Simulation summary

Calculations on tetragonal Ba2Pt3AuSn4 (P-4m2, no. 115) with r²SCAN yield a crystallographic density D_x of 10.3 g/cm^3.
Calculations on monoclinic Ca2PdAs2 (C2/m, no. 12) with r²SCAN yield a C_abs/V of a small sphere in water (400–700 nm) of 12 μm²/μm³ and a C_abs/V of a small sphere in water (700–1350 nm) of 3.5 μm²/μm³.